Calculated properties

We ran r²SCAN on interstitial helium (He_i) in α-titanium (No. 194) (in the lowest form on its migration path) (remark: a rival form or path lies close; the same calculation in PBEsol missed its lab check) and found that its lowest principal value of the elastic dipole (positive if it expands the crystal) is 4.4 eV, its middle principal value of the elastic dipole (positive if it expands the crystal) is 4.4 eV and its highest principal value of the elastic dipole (positive if it expands the crystal) is 6.3 eV. When Mg on C's site next to interstitial C in C (Fd-3m) (in its lowest form at each charge) is calculated with HSE, the lowest principal value of the elastic dipole (positive if it expands the crystal) (charge -2, Fermi level at the valence band top) is 32.2 eV, the middle principal value of the elastic dipole (positive if it expands the crystal) (charge -2, Fermi level at the valence band top) is 43.4 eV and the highest principal value of the elastic dipole (positive if it expands the crystal) (charge -2, Fermi level at the valence band top) is 96.2 eV.